We ran PBEsol on Mn7FeAl8 [I4/mmm] (close pair) and found that its N(E) within ~0.4 eV of EF is 0.860 states/eV per atom, its degree of spin polarisation around EF is -64.86 %, its total spin magnetic moment of the cell is 27.14 μ_B and its highest spin moment of any atom is 2.163 μ_B. We ran PBEsol on KRb2Sn2Cl8 [P-1, no. 2] (remark: doubtful: the average over energy may be far from the value at the Fermi level itself, and can even change the other way) and found that its N(E) within ~0.4 eV of EF is 0.217 states/eV per atom. We ran PBEsol on Pd2AuZn6 [P-62m, no. 189] and found that its N(E) within ~0.4 eV of EF is 0.315 states/eV per atom. When ordered Sn0.1875Ge0.4375Si0.375 [Cm, no. 8] is calculated with HSE06, the N(E) within ~0.4 eV of EF is 0.022 states/eV per atom.